crystal; symmetry; system; functional; remark; result
In5AlSb6; Pm, monoclinic; -; BEEF-vdW; -; formation energy -0.11 eV/atom
AlGa3S4Cl4; Cm; -; HSE06+D3; -; "density 2.853 g/cm³; mean distance to the nearest neighbour 2.174 Å; lattice constant a 10.56 Å; lattice constant b 7.322 Å; lattice constant c 7.622 Å; β of the conventional cell 90.04 °"
ordered Cd0.75Hg0.25S; Amm2, orthorhombic; -1.5% isotropic strain within the (010) plane; HSE06; -; "theoretical smallest direct gap 1.772 eV; median energy of the optical transitions 6.757 eV; energy relative to the unstrained cell 3.444 meV/atom; mean in-plane stress, positive in tension -1.275 GPa"
RaAgSF; P4/nmm, tetragonal; -; PBEsol; -; lowest optical phonon at the zone centre (negative if imaginary) 46.98 cm⁻¹
ZrVNi2Ge4; P4mm, tetragonal; -; SevenNet-l3i5 (machine-learned potential); -; "shear modulus (Hill average) 52.98 GPa; Young's modulus (Hill average) 138.5 GPa; elastic constant C11 192.2 GPa; elastic constant C12 104.2 GPa; elastic constant C13 81.58 GPa; elastic constant C33 164.1 GPa"
PtO; P63mc, hexagonal; -; LDA; -; "density of states within about 0.2 eV of the Fermi level 0.651 states/eV per atom; mean Fermi velocity 4.065 10⁵ m/s"
Cd3SeTe2; Immm; -; PBEsol; -; "density 7.274 g/cm³; mean distance to the nearest neighbour 2.886 Å; lattice constant a 4.124 Å; lattice constant b 5.901 Å; lattice constant c 12.60 Å; mean distance from the Cd site to its 6 nearest neighbours 2.948 Å"
MnFe2PtNi2; P4mm; -; SCAN+rVV10; doubtful; net magnetic moment 0.00 μB/atom